First-principles data

Formula, Symmetry, Theory, Calculated gap of one spin [eV]
cubic CuCo5S8, "F-43m, no. 216", HSE06, 1.66